Calculated properties

Crystal & Symmetry & Functional & Result & observed \\
\hline
MnP-type FeAs & Pnma, no. 62 & r2SCAN & density 7.75 g cm⁻³; energy above the convex hull of competing phases 0 meV atom⁻¹; crystal binding energy relative to isolated atoms 3.87 eV/atom; electronic DOS g(EF) 0.07 per eV per atom & density = 7.85 g/cm³ (300 K) \\
calcium palladium silicide CaPd₂Si & Pnma, no. 62 & r2SCAN & density 6.61 g cm⁻³; energy above the convex hull of competing phases -27 meV atom⁻¹; crystal binding energy relative to isolated atoms 4.58 eV/atom; electronic DOS g(EF) 0.36 per eV per atom & - \\
Rb2AgIn7 & P-4m2 & r2SCAN & density 5.94 g cm⁻³; energy above the convex hull of competing phases 37 meV atom⁻¹; crystal binding energy relative to isolated atoms 2.30 eV/atom; electronic DOS g(EF) 0.48 per eV per atom & - \\
Ga₃Ir(NO₂)₄(NO₃)₁₆ & P1, no. 1 & r2SCAN & density 2.53 g cm⁻³; energy above the convex hull of competing phases 28 meV atom⁻¹; crystal binding energy relative to isolated atoms 3.73 eV/atom & - \\
calcium niobium oxide Ca₂NbO₄ & Pbam, no. 55 & r2SCAN+rVV10 & density 4.42 g cm⁻³; energy above the convex hull of competing phases 74 meV atom⁻¹; crystal binding energy relative to isolated atoms 6.37 eV/atom & - \\
zirconium gallium oxide Zr₃GaO & Cmcm, no. 63 & r2SCAN+rVV10 & density 7.10 g cm⁻³; energy above the convex hull of competing phases -3 meV atom⁻¹; crystal binding energy relative to isolated atoms 6.30 eV/atom; electronic DOS g(EF) 0.47 per eV per atom & - \\
YSc15Ge16O56 & R-3m & r2SCAN & density 5.25 g cm⁻³; energy above the convex hull of competing phases 0 meV atom⁻¹; crystal binding energy relative to isolated atoms 6.02 eV/atom & - \\
Bi₂SbTe₂ & C2/m, no. 12 & r2SCAN+D4 & density 7.71 g cm⁻³; energy above the convex hull of competing phases 37 meV atom⁻¹ & - \\
Mo₂O(PO₄)₂ & Pnma, no. 62 & r2SCAN+U & density 3.70 g cm⁻³; energy above the convex hull of competing phases 62 meV atom⁻¹ & - \\
Ti15MnSi16 & Cm & LDA & density 4.53 g cm⁻³; energy above the convex hull of competing phases 47 meV atom⁻¹; electronic DOS g(EF) 0.40 per eV per atom & - \\
hafnium nitride Hf₅N₄ & I4/m, no. 87 & r2SCAN & density 13.64 g cm⁻³; energy above the convex hull of competing phases 42 meV atom⁻¹; crystal binding energy relative to isolated atoms 7.43 eV/atom; electronic DOS g(EF) 0.46 per eV per atom & - \\
Ga2Al2SiO8 & C2/m & r2SCAN & density 4.53 g cm⁻³; energy above the convex hull of competing phases 56 meV atom⁻¹; crystal binding energy relative to isolated atoms 5.82 eV/atom & - \\